Calculated properties

Q: What does r2SCAN meta-GGA give for oxygen vacancy with 2 incorporated hydrogen atoms near the interface of amorphous La₂O₃ on amorphous HfO₂ (distance from interface 1 into the amorphous HfO₂: 0.5 Å) (remark: one site in one model; shallow levels aren't counted; the passivant doesn't stay bonded at the defect; includes a wider rearrangement of the stack; its depth differs with its charge)?
A: The thermodynamically stable charge state with EF at the valence band maximum of amorphous La₂O₃ is 4 e and the stable charge state with the Fermi level at the conduction band minimum of a-La₂O₃ is -2 e.